Q: What does r2SCAN+rVV10 give for a top Hf atom (originally bonded to 4 O and 3 Cl) carrying 1 hfac (the surface has 1 Cl fewer) on HfO2(-111) (monoclinic, chlorinated surface, 9.2 Cl/nm²) (1.31 nm² slab cell) (remark: includes the strain of a crowded layer)?
A: The Bader atomic charge of Hf is 2.61 e, the Q_Bader(ligands, total) is -0.71 e, the outward displacement Δz of the hafnium atom is 2.66 Å, the shortest Hf–surface bond length is 2.01 Å and the residual coordination number of the Hf atom to the surface is 3.

Q: What does r2SCAN+rVV10 give for the added Hf atom (originally bonded to 6 F) carrying 2 Cl (the surface has 2 F fewer) on HfF4(100) slab with one more HfF4 unit (1.52 nm² slab cell)?
A: The Bader atomic charge of Hf is 2.76 e, the Q_Bader(ligands, total) is -1.23 e, the outward displacement Δz of the hafnium atom is -0.21 Å, the shortest Hf–surface bond length is 1.96 Å and the residual coordination number of the Hf atom to the surface is 4.